Pt₂Sc₃Zn₃ (P6̄2m)
functional: DFT (r2SCAN)
imaginary part of the interband dielectric function at 0.5 eV: 124
imaginary part of the interband dielectric function at 0.75 eV: 79
imaginary part of the interband dielectric function at 1 eV: 43
imaginary part of the interband dielectric function at 1.25 eV: 26
imaginary part of the interband dielectric function at 1.5 eV: 18
imaginary part of the interband dielectric function at 2 eV: 16

Se₂Ta₅ (I4/mmm)
functional: r2SCAN+rVV10
imaginary part of the interband dielectric function at 3 eV: 11
imaginary part of the interband dielectric function at 5 eV: 13

AgGa₂PdSr (I4̄m2)
functional: DFT (r2SCAN)
imaginary part of the interband dielectric function at 0.5 eV: 61
imaginary part of the interband dielectric function at 0.75 eV: 34
imaginary part of the interband dielectric function at 1 eV: 28
imaginary part of the interband dielectric function at 1.25 eV: 24
imaginary part of the interband dielectric function at 1.5 eV: 18
imaginary part of the interband dielectric function at 2 eV: 11

Ga₁₄SnZn (P4/mmm)
functional: DFT (r2SCAN)
imaginary part of the interband dielectric function at 3 eV: 4.7
imaginary part of the interband dielectric function at 5 eV: 0.95